DFT results

When a free-standing (101) film of 8 cation layers cut from polar orthorhombic (Pca21) HfO2 (polar axis c, with 2 × (F⁻ added on the positive face and O replaced by F on the negative face) per 36 Å² cell) is calculated with r²SCAN+rVV10 (remark: not checked against measurements; it may have no barrier to the lower form; only metastable), the average bond distance in metal layer 7 counting from the positively polarised surface is 2.113 Å and the average bond distance in metal layer 8 counting from the positively polarised surface is 2.007 Å.